First-principles data

compound	case	theory	remark	bond length Ga-C [Å]	bond length Ga-N (to the surface) [Å]	bond length Ga-Ti (to the surface) [Å]	height above the adsorbate-free surface's top heavy atom [Å]
bare TiN (100) substrate	Ga atom (in C2H6Ga; bonded to 2 C, and to N and Ti of the surface) of the adsorbed product of the step GaMe3 → GaMe2* + Me*, adsorbed at an areal density of 0.86/nm²	r2SCAN+rVV10	the program warned about the relaxation's electronic state; the product may have lower forms	2.03	2.14	2.60	2.0